Computed values

* Ca₂ZnCoSi₄O₁₂ (C2): rVV10+U magnetic moment per atom 0.15 μB per atom
* ZrO2 (P42/nmc), Nb substituting for Zr, 1 in 8: DFT-PBEsol total spin moment per cell 1 μB, highest spin magnetic moment among all atomic sites 0.706 μB